[LDA] GeCSi6 (Pm): mean density of states in a window of roughly ±0.4 eV centred on E_F = 0.104 states/eV per atom, highest phonon frequency at q = 0 for the cell used in the calculation = 700.1 cm-1, mixing energy relative to GeSi3 and CSi3 in the P2/m structure = 22.08 meV/atom